Computed values

Cs2LiSb (F-43m) | MACE-MPA-0+D3(BJ) (machine-learned potential) | lowest optical phonon frequency at Γ (imaginary shown as negative) 58.38 cm-1